First-principles data

PBEsol on rescaled r²SCAN geometries predicts that a freestanding 0.21-nm-thick (0001)-oriented thin film of hexagonal VSi2 (P6_222, no. 180) (1-atomic-layer slab, [11-20] transport direction, 300 K) (remark: not checked against measurements) has a ballistic conductance per width of 3.35 G₀/nm, a ballistic conductance per cross-sectional area of 1.23 ×10¹⁵ S/m², a ratio to the bulk's ballistic conductance per area of 2.86, a ratio to the bulk's conductivity (at the same constant relaxation time) of 8.59 and a share of the ballistic conductance in the majority spin channel of 47 %.

PBEsol on rescaled r²SCAN geometries gives a freestanding 0.84-nm-thick (10-10)-oriented thin film of hexagonal MoP (P-6m2, no. 187) (6 atomic planes, asymmetric terminations, P-terminated upper surface with an ordered array of 9.7 H adatoms per nm², 300 K, current parallel to [1-210]) (remark: not checked against measurements) a ballistic conductance per width (Fermi level shifted by -0.2 eV) of 6.17 G₀/nm, a ballistic conductance per width (Fermi level shifted by -0.1 eV) of 6.22 G₀/nm, a ballistic conductance per width (Fermi level shifted by +0.1 eV) of 7.98 G₀/nm and a ballistic conductance per width (Fermi level shifted by +0.2 eV) of 7.08 G₀/nm.

r²SCAN predicts that a free-standing 0.74 nm thick (111) film of NiAl (Pm-3m) (9 atomic layers, both faces Al-terminated, with 7.1 F atoms/nm² adsorbed in an ordered layer on the top face, 300 K, current along [1-21]) (remark: not checked against measurements) has a ballistic conductance per width of 8.54 G₀/nm, a ballistic conductance per cross-sectional area of 0.890 ×10¹⁵ S/m², a ratio to the bulk's ballistic conductance per area of 0.850, a ratio to the bulk's conductivity (at the same constant relaxation time) of 0.791 and a ratio to the clean film's ballistic conductance (along the same crystal direction) of 0.941.

PBEsol on rescaled r²SCAN geometries predicts that a freestanding 0.73-nm-thick (11-20)-oriented thin film of hexagonal TaN (P-6m2, no. 187) (5 atomic layers thick, [1-100] transport direction, T = 300 K) (remark: not checked against measurements; functionals differ widely on its moments) has a ballistic conductance per width of 2.07 G₀/nm, a ballistic conductance per cross-sectional area of 0.219 ×10¹⁵ S/m², a ratio to the bulk's ballistic conductance per area of 4.72, a ratio to the bulk's conductivity (at the same constant relaxation time) of 1.91 and a share of the ballistic conductance in the better-conducting spin channel of 50 %.

PBEsol on rescaled r²SCAN geometries predicts that a freestanding 1.14-nm-thick (100)-oriented thin film of cubic Rh (Fm-3m, no. 225) (6 atomic layers thick, [001] transport direction, T = 300 K) (remark: not checked against measurements) has a ballistic conductance per width of 28.2 G₀/nm, a ballistic conductance per cross-sectional area of 1.93 ×10¹⁵ S/m², a ratio to the bulk's ballistic conductance per area of 0.805 and a ratio to the bulk's conductivity (at the same constant relaxation time) of 0.634.

RPBE on rescaled r²SCAN geometries gives a freestanding 0.59-nm-thick (101)-oriented thin film of tetragonal MoSi2 (I4/mmm, no. 139) (6 atomic layers thick, terminated on each side by Si 0.99 Å above the next Mo plane before relaxation, ordered top-side O adsorption at 7.4×10¹⁴ atoms/cm², [010] transport at 300 K) (remark: not checked against measurements) a ballistic conductance per width (Fermi level shifted by -0.2 eV) of 4.47 G₀/nm, a ballistic conductance per width (Fermi level shifted by -0.1 eV) of 6.13 G₀/nm, a ballistic conductance per width (Fermi level shifted by +0.1 eV) of 4.10 G₀/nm and a ballistic conductance per width (Fermi level shifted by +0.2 eV) of 3.17 G₀/nm.

r²SCAN gives a free-standing 1.05 nm thick (110) film of RuAl (Pm-3m) (5 atomic layers, with 7.9 N atoms/nm² adsorbed in an ordered layer on the top face, 300 K, current along [1-10]) (remark: not checked against measurements; magnetic here, unlike the bulk, perhaps spuriously; functionals differ widely on its moments) a ballistic conductance per width of 7.26 G₀/nm, a ballistic conductance per cross-sectional area of 0.533 ×10¹⁵ S/m², a ratio to the bulk's ballistic conductance per area of 0.392, a ratio to the bulk's conductivity (at the same constant relaxation time) of 0.214, a share of the ballistic conductance in the majority spin channel of 44 % and a ratio to the clean film's ballistic conductance (along the same crystal direction) of 0.582.

RPBE on rescaled r²SCAN geometries gives a freestanding 4.01-nm-thick (111)-oriented thin film of cubic Al3Sc (Pm-3m, no. 221) (17 atomic layers thick, [1-21] transport direction, T = 300 K) (remark: not checked against measurements) a ballistic conductance per width (Fermi level shifted by -0.2 eV) of 22.0 G₀/nm, a ballistic conductance per width (Fermi level shifted by -0.1 eV) of 21.2 G₀/nm, a ballistic conductance per width (Fermi level shifted by +0.1 eV) of 19.3 G₀/nm and a ballistic conductance per width (Fermi level shifted by +0.2 eV) of 19.4 G₀/nm.

PBEsol on rescaled r²SCAN geometries gives a freestanding 0.64-nm-thick (100)-oriented thin film of cubic TiN (Fm-3m, no. 225) (slab of 3 atomic layers, ordered N adlayer (5.6 atoms/nm²) on the top surface, 300 K, transport along [011]) (remark: not checked against measurements) a ballistic conductance per width (Fermi level shifted by -0.2 eV) of 5.81 G₀/nm, a ballistic conductance per width (Fermi level shifted by -0.1 eV) of 7.09 G₀/nm, a ballistic conductance per width (Fermi level shifted by +0.1 eV) of 7.53 G₀/nm and a ballistic conductance per width (Fermi level shifted by +0.2 eV) of 8.47 G₀/nm.

PBEsol on rescaled r²SCAN geometries gives a free-standing 0.21 nm thick (111) film of Cu (Fm-3m) (1 atomic layer, 300 K, current along [10-1]) (remark: not checked against measurements) a ballistic conductance per width of 3.60 G₀/nm, a ballistic conductance per cross-sectional area of 1.36 ×10¹⁵ S/m², a ratio to the bulk's ballistic conductance per area of 1.15 and a ratio to the bulk's conductivity (at the same constant relaxation time) of 1.29.

RPBE on rescaled r²SCAN geometries predicts that a freestanding 0.64-nm-thick (001)-oriented thin film of orthorhombic TiSi2 (Fddd, no. 70) (lattice parameters ordered a < b < c, thickness 3 atomic layers, top face covered with an ordered layer of adsorbed hydrogen at 5.1 atoms/nm², [100] transport at 300 K) (remark: not checked against measurements) has a ballistic conductance per width of 3.32 G₀/nm, a ballistic conductance per cross-sectional area of 0.398 ×10¹⁵ S/m², a ratio to the bulk's ballistic conductance per area of 0.602, a ratio to the bulk's conductivity (at the same constant relaxation time) of 0.322 and a ratio to the clean film's ballistic conductance (along the same crystal direction) of 0.641.

PBEsol on rescaled r²SCAN geometries gives a freestanding 1.05-nm-thick (110)-oriented thin film of cubic RhAl (Pm-3m, no. 221) (slab of 5 atomic layers, ordered O adlayer (8 atoms/nm²) on the top surface, 300 K, transport along [1-10]) (remark: not checked against measurements) a ballistic conductance per width of 4.21 G₀/nm, a ballistic conductance per cross-sectional area of 0.310 ×10¹⁵ S/m², a ratio to the bulk's ballistic conductance per area of 0.734, a ratio to the bulk's conductivity (at the same constant relaxation time) of 0.438 and a ratio to the clean film's ballistic conductance (along the same crystal direction) of 0.798.

r²SCAN predicts that a free-standing 0.77 nm thick (100) film of Ir (Fm-3m) (4 atomic layers, 300 K, current along [011]) (remark: not checked against measurements) has a ballistic conductance per width of 22.1 G₀/nm, a ballistic conductance per cross-sectional area of 2.22 ×10¹⁵ S/m², a ratio to the bulk's ballistic conductance per area of 1.11 and a ratio to the bulk's conductivity (at the same constant relaxation time) of 0.769.

RPBE on rescaled r²SCAN geometries predicts that a freestanding 1.75-nm-thick (100)-oriented thin film of cubic W (Im-3m, no. 229) (11 atomic layers thick, [011] transport direction, T = 300 K) (remark: not checked against measurements) has a ballistic conductance per width (Fermi level shifted by -0.2 eV) of 16.9 G₀/nm, a ballistic conductance per width (Fermi level shifted by -0.1 eV) of 15.3 G₀/nm, a ballistic conductance per width (Fermi level shifted by +0.1 eV) of 15.4 G₀/nm and a ballistic conductance per width (Fermi level shifted by +0.2 eV) of 15.7 G₀/nm.

RPBE on rescaled r²SCAN geometries gives a free-standing 1.26 nm thick (10-10) film of WC (P-6m2) (10 atomic layers, unlike faces with the top one C-terminated, 300 K, current along [1-210]) (remark: not checked against measurements; functionals differ widely on its moments) a ballistic conductance per width of 12.1 G₀/nm, a ballistic conductance per cross-sectional area of 0.737 ×10¹⁵ S/m², a ratio to the bulk's ballistic conductance per area of 2.68, a ratio to the bulk's conductivity (at the same constant relaxation time) of 2.78 and a share of the ballistic conductance in the better-conducting spin channel of 51 %.

RPBE on rescaled r²SCAN geometries gives a free-standing 0.93 nm thick (111) film of NiSi2 (Fm-3m) (9 atomic layers, both faces Si-terminated and cut 0.78 Å above the next Ni layer, 300 K, current along [1-21]) (remark: not checked against measurements) a ballistic conductance per width (Fermi level shifted by -0.2 eV) of 5.50 G₀/nm, a ballistic conductance per width (Fermi level shifted by -0.1 eV) of 5.63 G₀/nm, a ballistic conductance per width (Fermi level shifted by +0.1 eV) of 9.80 G₀/nm and a ballistic conductance per width (Fermi level shifted by +0.2 eV) of 9.70 G₀/nm.

PBEsol on rescaled r²SCAN geometries predicts that a freestanding 1.17-nm-thick (110)-oriented thin film of cubic Ta (Im-3m, no. 229) (5 atomic layers thick, [1-1-1] transport direction, T = 300 K) (remark: not checked against measurements) has a ballistic conductance per width of 20.0 G₀/nm, a ballistic conductance per cross-sectional area of 1.33 ×10¹⁵ S/m², a ratio to the bulk's ballistic conductance per area of 0.741 and a ratio to the bulk's conductivity (at the same constant relaxation time) of 0.579.

PBEsol + non-self-consistent spin-orbit coupling on rescaled r²SCAN geometries predicts that a freestanding 1.34-nm-thick (110)-oriented thin film of cubic Mo (Im-3m, no. 229) (6 atomic layers thick, [001] transport direction, T = 300 K) (remark: not checked against measurements) has a ballistic conductance per width (Fermi level shifted by -0.2 eV) of 23.3 G₀/nm, a ballistic conductance per width (Fermi level shifted by -0.1 eV) of 23.9 G₀/nm, a ballistic conductance per width (Fermi level shifted by +0.1 eV) of 25.6 G₀/nm and a ballistic conductance per width (Fermi level shifted by +0.2 eV) of 27.2 G₀/nm.

PBEsol on rescaled r²SCAN geometries predicts that a free-standing 0.67 nm thick (010) film of NiSi (Pnma) (4 atomic layers, with 3.5 O atoms/nm² adsorbed in an ordered layer on the top face, 300 K, current along [100]) (remark: not checked against measurements) has a ballistic conductance per width of 3.47 G₀/nm, a ballistic conductance per cross-sectional area of 0.404 ×10¹⁵ S/m², a ratio to the bulk's ballistic conductance per area of 0.617, a ratio to the bulk's conductivity (at the same constant relaxation time) of 0.304 and a ratio to the clean film's ballistic conductance (along the same crystal direction) of 0.586.

r²SCAN gives a freestanding 0.23-nm-thick (110)-oriented thin film of tetragonal WSi2 (I4/mmm, no. 139) (1-atomic-layer slab, [1-10] transport direction, 300 K) (remark: not checked against measurements; magnetic here, unlike the bulk, perhaps spuriously) a ballistic conductance per width of 4.97 G₀/nm, a ballistic conductance per cross-sectional area of 1.70 ×10¹⁵ S/m², a ratio to the bulk's ballistic conductance per area of 12.9, a ratio to the bulk's conductivity (at the same constant relaxation time) of 16.1 and a share of the ballistic conductance in the majority spin channel of 41 %.

PBEsol predicts that a freestanding 0.39-nm-thick (100)-oriented thin film of cubic Pt (Fm-3m, no. 225) (2 atomic layers thick, [011] transport direction, T = 300 K) (remark: not checked against measurements) has a ballistic conductance per width of 8.41 G₀/nm, a ballistic conductance per cross-sectional area of 1.66 ×10¹⁵ S/m², a ratio to the bulk's ballistic conductance per area of 0.778 and a ratio to the bulk's conductivity (at the same constant relaxation time) of 0.578.

r²SCAN gives a free-standing 0.99 nm thick (110) film of CuAl2 (I4/mcm) (9 atomic layers, both faces Al-terminated and cut 1.35 Å above the next Al layer, with 4.9 H atoms/nm² adsorbed in an ordered layer on the top face, 300 K, current along [1-1-1]) (remark: not checked against measurements) a ballistic conductance per width (Fermi level shifted by -0.2 eV) of 8.87 G₀/nm, a ballistic conductance per width (Fermi level shifted by -0.1 eV) of 8.94 G₀/nm, a ballistic conductance per width (Fermi level shifted by +0.1 eV) of 6.84 G₀/nm and a ballistic conductance per width (Fermi level shifted by +0.2 eV) of 5.86 G₀/nm.

RPBE on rescaled r²SCAN geometries gives a freestanding 0.64-nm-thick (110)-oriented thin film of cubic IrAl (Pm-3m, no. 221) (3 atomic layers thick, [1-10] transport direction, T = 300 K) (remark: not checked against measurements) a ballistic conductance per width of 7.10 G₀/nm, a ballistic conductance per cross-sectional area of 0.856 ×10¹⁵ S/m², a ratio to the bulk's ballistic conductance per area of 2.66 and a ratio to the bulk's conductivity (at the same constant relaxation time) of 1.96.

PBEsol + non-self-consistent spin-orbit coupling on rescaled r²SCAN geometries predicts that a freestanding 1.91-nm-thick (111)-oriented thin film of cubic Au (Fm-3m, no. 225) (8 atomic layers thick, [1-21] transport direction, T = 300 K) (remark: not checked against measurements) has a ballistic conductance per width (Fermi level shifted by -0.2 eV) of 20.4 G₀/nm, a ballistic conductance per width (Fermi level shifted by -0.1 eV) of 20.8 G₀/nm, a ballistic conductance per width (Fermi level shifted by +0.1 eV) of 21.4 G₀/nm and a ballistic conductance per width (Fermi level shifted by +0.2 eV) of 21.3 G₀/nm.